Calculated properties

Ir1 Ru3 (Pm$\bar{3}$m); PET-OMAD-S (machine-learned potential); B$_{0}$ 330 GPa
CoCuAl3 (P3m1); r2SCAN meta-GGA; formation energy from the elements -0.39 eV per atom